Simulation summary

Formula; Symmetry; Case; Functional; Remark; Result
amorphous In-Zn oxide (In:Zn = 1:5); -; Zn atom (bonded to 4 O at 1.91 to 2.03 Å), defect-free, quenched sample 2; HSE06 on r²SCAN geometries; "such values missed their lab check; a learned potential made the glass; the sign means little, as η is near 1"; ⁶⁷Zn NQCC (C_Q) 18.8 MHz
amorphous-phase Ga₂O₃; -; "O atom (neighbours Ga at 1.84 Å (which has 4 O), Ga at 1.88 Å (4 O), Ga at 1.95 Å (5 O); 2.58 Å from the defect) at interstitial H (charge -1; as H on metal; nearest metals Ga at 1.6 Å, Ga at 2.5 Å, Ga at 2.6 Å, Ga at 2.8 Å and Ga at 3.7 Å)"; LAK ΔSCF on r²SCAN geometries; "not checked against measurements; a learned potential made the glass; usually not the lowest form at this charge; includes a lasting rearrangement of the glass; without the cell's charged background, about 0.2 eV higher per unit of positive charge"; O 1s BE shift vs. mean O BE of the defect-free film 0.13 eV
net reaction Mo(PF₃)₆(gas) + 18 H₂(gas) → Mo(solid) + 6 PH₃(gas) + 18 HF(gas); -; -; RPBE//rev-vdW-DF2; this method missed its lab check, putting depositions too far uphill; "electronic energy of reaction 7.93 eV; ΔrG at 200 °C, pi = 1 bar for every gas 3.55 eV; ΔrG at 300 °C, pi = 1 bar for every gas 2.41 eV; ΔrG at 400 °C, pi = 1 bar for every gas 1.31 eV"
monoclinic P21/c Hf₀.₇₅Zr₀.₂₅O₂ with uncompensated V_O on 3.12% of the O sites; -; zero external stress, random alloy modelled by one Hf₂₄Zr₈O₆₂ SQS; r²SCAN+rVV10; -; "average dynamical charge of Hf, Born (transverse) 5.24 e; average dynamical charge of Zr, Born (transverse) 4.66 e; average dynamical charge of O, Born (transverse) -2.63 e"
B-Nb2O5; C2/c; interstitial Si; r²SCAN with HSE06 band edges; "a lower state may be missing; a further charge may be stable"; "most positive stable charge state 4 e; lowest stable charge state 2 e"
Sr3In11; Immm; r2SCAN structure, axes a < b < c; LAK + Boltzmann transport with a constant mean free path; not checked against measurements; "relative resistivity change in a transverse magnetic field (orbital effect, averaged over three axes, B times mean free path of 100 T nm) 6.4 %; relative resistivity change in a transverse magnetic field (orbital effect, averaged over three axes, B times mean free path of 1000 T nm) 110 %; ordinary (orbital) longitudinal magnetoresistance averaged over three axes at a field–mean-free-path product of 100 T nm 3.5 %; ordinary (orbital) longitudinal magnetoresistance averaged over three axes at a field–mean-free-path product of 1000 T nm 42 %"
amorphous SiO2 with 4.1 OH per nm²; -; "reaction O-H* + HfCp2Cl2 → O-Hf(C5H5)2Cl* + HCl (HfCp2Cl2 = dichlorobis(cyclopentadienyl)hafnium) at a full inhibitor layer of acetic acid (bound by AcOH + OH* → C2H3O2* + H2O; 3.4 per nm²), less one molecule per cell,, 1.45 nm² cell, gas at 10 Pa"; transition-state theory on HSE06-D3(BJ)//r²SCAN+rVV10; "not checked against measurements; an unconfirmed saddle; one patch of a glass that a learned potential made; the slab has a lower form; with estimated vibrations"; "Arrhenius activation energy Ea with the adsorbed state as initial state, T = 250 °C 1.00 eV; base-10 logarithm of the unimolecular rate constant from the adsorbed state in s⁻¹ at 250 °C 1.8; log10 of the backward rate constant (s⁻¹) at 250 °C 12.4; base-10 logarithm of the reactive sticking coefficient, 250 °C -6.5"
gaseous AlMe2(OMe2); -; name: (dimethyl ether)dimethylaluminium; ωB97M-V//ωB97X-D3(BJ); not checked against measurements; first adiabatic ionization energy 4.50 eV
TiB2; P6/mmm; H trapped at a vacancy of B, H next to 1 B, including the vacancy's formation, H taken from H2 gas, removed B referred to the pure element; RPBE on rescaled r²SCAN geometries; not checked against measurements; "solution energy without ZPE correction 3.03 eV; zero-point-corrected dissolution energy (zero-point term from r²SCAN) 3.09 eV"
cleavage of the Si–H bond in the silicon cluster model SiH(SiH₃)₂–H by NH₃ in aqueous solution; -; explicit solvation by 3 extra waters, 1 molar etchant, direct channel, not via an adduct; ωB97M-V/C-PCM//B3LYP-D4; "this method missed its lab check; in ωB97M-V/SMD it lies below a neighboring minimum, so is no barrier from that side"; ΔG of TS2 vs. separated reactants (H transfer, 25 °C) 160.3 kJ/mol
the gas-phase dissociation Ir(SiH3)(CO)4⁻ → Ir(CO)4⁻ + SiH3; -; -; ωB97M-V//ωB97X-D3(BJ); not checked against measurements; E_diss at 0 K 1.08 eV
cleavage of the Si–Si bond in the Si cluster model Si(OH)₃-SiH₃ by aqueous OH⁻; -; extra explicit waters: 6, etchant: 1 M, mechanism: associative; ωB97M-V/SMD//B3LYP-D4; "this method missed its lab check; the change with temperature is unreliable"; "Gibbs free energy of activation ΔG‡ at 80 °C for the greatest climb from the reactants or any previously reached minimum 56.8 kJ/mol; log10 of the pseudo-first-order Eyring rate constant per bond in s⁻¹ at 80 °C and 1 mol/L etchant 4.5"
Al5 W1; P6₃22; antisite aluminum on the tungsten sublattice; LAK + defect scattering theory; "not checked against measurements; only the initial slope, as a whole at.% may add far less"; Tr(Δρ0)/(3c) (c → 0) 111 μΩ cm per at.%
the gas-phase reaction Sn(NMe2)3(OiPr) → Sn(NMe2)3 + OiPr; -; -; PBE0-D3(BJ); not checked against measurements; "BDE at 298 K 288.7 kJ/mol; ΔrS(298 K, 1 bar) 189 J/(mol K)"
Au3 Rb2 Tl1; Pmma; r²SCAN geometry, a < b < c setting; PBEsol + Boltzmann transport with a constant relaxation time; "the same calculation in r2SCAN missed its lab check on Hall coefficients for a constant mean free path; the mean Hall coefficient's sign depends on the scattering that is assumed; so anisotropic that a polycrystal's value can lie far from the mean"; "ordinary Hall coefficient R0 at 295 K in a weak field parallel to a (negative for electron-like carriers) -101 ×10⁻¹⁰ m³/C; normal Hall coefficient at 295 K (low field along b, negative for n-type conduction) 57.7 ×10⁻¹⁰ m³/C; low-field ordinary RH (295 K, H ∥ c) 34.1 ×10⁻¹⁰ m³/C; orientationally averaged weak-field ordinary Hall coefficient at 295 K -3.23 ×10⁻¹⁰ m³/C"
isolated Ne⁰–Re⁰ atom pair; -; lowest state found, impact parameter b = 0, vs. Ecm; scalar-relativistic r²SCAN; not checked against measurements; "minimum interatomic separation R_min in a collision at 300 eV 0.721 Å; minimum interatomic separation R_min in a collision at 1000 eV 0.515 Å; minimum interatomic separation R_min in a collision at 3000 eV 0.3523 Å"
beta-Si3N4; P63/m; Ge on Si's site next to interstitial O, charge -1, spin 1/2, about C1 symmetry, nucleus: Ge with 4 N at 1.82 to 1.83 Å, part of the defect, 2.71 Å from the atom with the most spin; HSE06; "this charge is never the stable one; the isotropic part lacks core polarization"; "⁷³Ge Fermi contact hyperfine interaction 0.22 MHz; ⁷³Ge anisotropic hf coupling A_aniso (A∥ = A_iso + 2A_aniso) -0.16 MHz"
In1 P1; -; antimony at the indium position, 1×10²⁰ cm⁻³ of defects in the +2 charge state, neglecting phonon-carrier scattering; HSE06 (partly with r²SCAN force constants) + T-matrix and Boltzmann transport; "the same calculation in r2SCAN missed its lab check on dopants that give free carriers; the defect's scattering is probably a little low"; "κph at 300 K for a 20 nm phonon-boundary scattering length 4.21 W/(m·K); κph at 300 K for a 100 nm phonon-boundary scattering length 10.5 W/(m·K); κph at 300 K for a 1000 nm phonon-boundary scattering length 25.3 W/(m·K)"
the gas-phase dissociative ionization e⁻ + Si2H5(NiPr2) → NiPr2 + Si2H5⁺ + 2 e⁻; -; parent molecule: (diisopropylamino)disilane; CCSD(T)//ωB97X-D3(BJ); not checked against measurements; thermochemical threshold Eth(0 K) 11.28 eV
amorphous InGaZnO₄ cooled from the melt at 3 K/ps; -; "O atom (bonded to 1 In and 2 Ga; 3.10 Å from the defect) at an O vacancy holding one H (charge +1; as H on metal; the missing O was bonded to 2 In and 1 Zn; nearest metals Zn at 1.8 Å, In at 2.1 Å, In at 2.1 Å, Ga at 3.3 Å and Zn at 3.5 Å)"; r2SCAN; "not checked against measurements; a learned potential made the glass; without the cell's charged background, about 0.2 eV higher per unit of positive charge; with the core hole its sign may differ"; "O 1s binding energy shift in the initial-state approximation, relative to the O mean in the pristine film -0.10 eV; initial-state O 1s core-level binding energy shift relative to the same atom in the defect-free structure 0.13 eV"
bare W(110); -; "(cyclopentadienyl)tris(dimethylamido)hafnium adsorbed on a full inhibitor layer of N,N-dimethylaniline (bound by PhNMe2 → C8H10N* + ½ H2; 2.0 per nm²), less one molecule per cell,, 1.48 nm² cell"; optB88-vdW//r²SCAN+rVV10; not checked against measurements; adsorption energy for molecular (undissociated) adsorption, negative if favorable -1.76 eV
gas-phase dissociative ionization e⁻ + TiH(NHMe)3 → TiH(NHMe)2 + NHMe⁺ (rearranged) + 2 e⁻; -; -; ωB97M-V//ωB97X-D3(BJ); not checked against measurements; thermochemical threshold Eth(0 K) 9.44 eV
TiO₂:Zr (rutile, 1 Zr_Ti in 8 f.u.); -; pseudomorphic (101) film on RuO₂, P1̄ phase, ideal rutile frame; r²SCAN+rVV10; "not checked against measurements; functionals disagree on whether it's polar; for one orientation of the dopants; undoped rutile TiO2 comes out much too soft; includes local shifts around the defects"; point-charge polarization with formal ionic charges 0.0 μC cm⁻²
gaseous Ru(C6H6)(C4H6); -; C4H6: butadiene; PBE0-D3(BJ); -; "shortest Ru-C distance, centre to ligand 2.122 Å; maximum centre–ligand Ru–C bond distance 2.221 Å; IAO charge on the central Ru 0.61 e; QTAIM charge on the central Ru 0.64 e"
a Ge dangling bond (backed by three Ge) with added H near the interface of nitrided GeO2 on Ge(001); -; 0.9 Å into the Ge from interface 1; HISS; "one site in one model; a lower structure may be missing; not checked against measurements"; passivation reaction energy referenced to molecular H₂ (EF at Ge mid-gap, negative = exothermic) -0.69 eV
single Pt atom on freestanding 1T-TiS₂ monolayer with one S vacancy in the top S layer; -; -; r²SCAN+rVV10; this method missed its lab check; "−ΔE_ads at the most stable site, relative to the free atom 5.44 eV; energy at the top of the pass-through barrier, relative to the atom far from the sheet -3.45 eV; energy at the most stable site relative to bulk Pt 0.67 eV; transition-state energy for passing through the sheet, relative to bulk Pt 2.66 eV; energy relative to an adatom on the pristine sheet at its deepest site -0.75 eV; energy relative to an adatom on the pristine sheet at the transition state for passing through 1.24 eV"
outward C diffusion at Al₃Ti(110) (Al-terminated); -; from the preferred subsurface site in the top 2.15 Å to the preferred adsorption site, at 1.4 C atoms per nm²; rev-vdW-DF2; not checked against measurements; pre-exponential factor at 300 °C 8.8e+12 s⁻¹
SiMe3Cl adsorbed on hydroxylated monoclinic HfO2(001), with 7.6 bridging OH per nm²; -; coverage 0.95 per nm², intact; RPBE-D3//r²SCAN+rVV10; "not checked against measurements; at best metastable, as a reacted form is lower in r2SCAN+rVV10"; adsorption energy (negative if bound) -0.57 eV
oxygen vacancy near the a-Al₂O₃/a-SiO₂ interface; -; mixed Al/Si coordination (1 Al, 1 Si), 0.5 Å inside a-SiO₂ from interface 1; TASK; "one site in one model; a metastable level in HSE06; the same calculation in HSE06 missed its lab check"; "+2/+1 trap level above the valence band edge of amorphous Al₂O₃ 1.70 eV; +1/0 trap level above the valence band edge of amorphous Al₂O₃ 0.91 eV"
the gas-phase dissociative ionization e⁻ + Ir(CO) → Ir⁺ + CO + 2 e⁻; -; -; CCSD(T)//ωB97X-D3(BJ); "not checked against measurements; a large triples correction; a ground state's spin is unsure"; thermochemical threshold Eth(0 K) 11.37 eV
an extra Cu atom in amorphous Pd80Si20; -; relaxed from the largest voids, mean over sites; RPBE on r²SCAN geometries; "the same calculation in r2SCAN missed its lab check; a learned potential made the glass; some hops end in hardly any well; single hops understate the barrier to diffusion"; single-hop diffusion barrier, easiest hop 0.80 eV
the reaction Ni(CO)4* → Ni(CO)3* + CO* on Ni/Si-terminated NiSi(111) precovered with 2.6 Si per nm²; -; 1.16 nm² cell; optB88-vdW//rev-vdW-DF2; "the same calculation in rev-vdW-DF2 missed its lab check on clean surfaces' barriers; only an estimate, as no saddle converged; it binds differently on the clean surface; the clean surface's value is doubtful"; change in transition-state energy from the clean surface, with both energies relative to the gas 1.06 eV